Simulation summary

Calculations on the (010) surface of Ca3Zn (Pnma) (9.9 Å film) with vdW-DF-cx (remark: doubtful: it includes the strain energy of another functional's geometry) yield a surface formation energy of 0.86 J/m^2.
With HSE12s, we obtain for a (010) slab of Pd-Au-Sn compound PdAu$_2$Sn$_4$ (C2/m) (4.2 Å thick film) (remark: doubtful: it includes the strain energy of another functional's geometry) a surface formation energy of 0.68 J/m^2.
With MACE-MPA-0 (machine-learned potential), we obtain for the aluminum niobate(010) surface (C2/c) (10.1 Å thick film) a surface formation energy of 1.14 J/m^2.
With PBEsol, we obtain for a (110) slab of Zr-Pd-Ga compound Zr$_2$PdGa (P4/mmm) (8.5 Å thick film) a surface formation energy of 1.73 J/m^2.
Calculations on the (101) surface of Tl2PtCl4Br2 (I4/mmm) (17.1 Å film) with PET-MAD-S 1.6 (machine-learned potential) yield a surface formation energy of 0.09 J/m^2.
With PET-MAD-S 1.6 (machine-learned potential), we obtain for the (11-20) surface of HfWSi2C4 (P3m1) (6.4 Å film) a surface formation energy of 1.95 J/m^2.
With r²SCAN, we obtain for the (001) surface of Ta2Pt4Ni3 (C2/m) (15.1 Å film) a surface formation energy of 2.56 J/m^2.
Calculations on the lithium gallate(110) surface (I$\bar{4}$2d) (9.5 Å thick film) with HSE06 yield a surface formation energy of 1.34 J/m^2.
With r2SCAN+SOC, we obtain for the (110) surface of Rb4KI5 (I4/mmm) (14.5 Å film) (remark: doubtful: it includes the strain energy of another functional's geometry) a surface formation energy of 0.10 J/m^2.
Calculations on a (11$\bar{2}$0) slab of cesium iron gallium fluoride (CsFeGaF$_6$) (P312) (10.8 Å thick film) with r²SCAN yield a surface formation energy of 0.37 J/m^2.
With r²SCAN, we obtain for the (010) surface of Y3Ag2Si4 (C2/m) (8.4 Å film) a surface formation energy of 1.30 J/m^2.
Calculations on the (110) surface of MgZnS2 (I-42d) (3.9 Å film) with PBEsol yield a surface formation energy of 0.48 J/m^2.
With r2SCAN+SOC, we obtain for the (110) surface of Hf2Pd3Ag (P4mm) (7.3 Å film) (remark: doubtful: it includes the strain energy of another functional's geometry) a surface formation energy of 1.63 J/m^2.
Calculations on a (010) slab of copper bismuth oxide (CuBiO$_2$) (C2/m) (5.4 Å thick film) with MACE-MPA-0 (machine-learned potential) yield a surface formation energy of 0.36 J/m^2.
Calculations on a (001) slab of Pt-Pd-Cu compound Pt$_5$PdCu$_6$ (P2/m) (19.5 Å thick film) with HSE06 (remark: doubtful: it includes the strain energy of another functional's geometry) yield a surface formation energy of 1.44 J/m^2.
Calculations on a (001) slab of Nb-Ru-Pd compound Nb$_5$Ru$_6$Pd (Immm) (19.1 Å thick film) with r²SCAN yield a surface formation energy of 2.59 J/m^2.
Calculations on a (100) slab of Mg-Sc-Hf compound MgScHf (P4/nmm) (11.1 Å thick film) with r²SCAN yield a surface formation energy of 1.42 J/m^2.
With r²SCAN, we obtain for a (001) slab of Y-Pt compound Y$_3$Pt (Pnma) (6.4 Å thick film) a surface formation energy of 1.17 J/m^2.
Calculations on the HgSbAs(11$\bar{2}$0) surface (P3m1) (9.9 Å thick film) with r2SCAN+SOC (remark: doubtful: it includes the strain energy of another functional's geometry) yield a surface formation energy of 0.17 J/m^2.
With WC, we obtain for a (110) slab of tantalum iridium germanide (TaIrGe) (F$\bar{4}$3m) (12.6 Å thick film) (remark: doubtful: it includes the strain energy of another functional's geometry) a surface formation energy of 2.60 J/m^2.
Calculations on the (010) surface of GaAl2As2Sb (Imm2) (6.2 Å film) with r²SCAN yield a surface formation energy of 0.88 J/m^2.
With PBEsol, we obtain for a (110) slab of La-Y-Ag compound LaY$_4$Ag (P4/mmm) (10.1 Å thick film) a surface formation energy of 0.97 J/m^2.
With PBEsol, we obtain for the (100) surface of MnFe2Ni3 (P4/nmm) (10.4 Å film) a surface formation energy of 2.67 J/m^2.
Calculations on a (100) slab of yttrium scandium nitride (YSc$_2$N$_3$) (Pmmn) (9.7 Å thick film) with r²SCAN yield a surface formation energy of 2.55 J/m^2.